Calculations on BiF3 (space group Cmcm) with r2SCAN+D3(BJ) yield a median photon energy of the optical transitions of 8.641 eV. With PBEsol, we obtain for Ni7Nb (space group Fm-3m) an electronic density of states near the Fermi level (within about 0.2 eV) of 1.322 states/eV per atom, a spin polarisation near the Fermi level of -14.87 % and a maximum site-projected spin moment of 0.222 Bohr magnetons.